First-principles data

Formula; System; Method; Remark; Result
FeCl2(CO)4⁺ → FeCl(CO)4⁺ + Cl (gas phase); -; ωB97M-V//ωB97X-D3(BJ); "not checked against measurements; a ground state's spin is unsure"; dissociation energy at 0 K 1.72 eV
gas-phase reaction MoO2Cl2 → MoO2Cl + Cl; -; rev-vdW-DF2//PBE0-D3(BJ); -; reaction enthalpy at 298 K 431.5 kJ/mol
elementary step C2H5* + O* → CH3CH* + OH* on Rh(211); -; RPBE//rev-vdW-DF2; not checked against measurements; reaction energy (each species adsorbed separately) -0.30 eV
single gas-phase pair of neutral H and Sb atoms; ΔE = E_pair − ΣE_atom, lowest electronic state identified; scalar-relativistic Hartree-Fock; not checked against measurements; "interaction energy (0.05 Å apart) 9521.8 eV; interaction energy (0.07 Å apart) 5944.3 eV; interaction energy (0.1 Å apart) 3452.3 eV; interaction energy (0.125 Å apart) 2387.1 eV; interaction energy (0.15 Å apart) 1741.4 eV; interaction energy (0.2 Å apart) 1039.2 eV"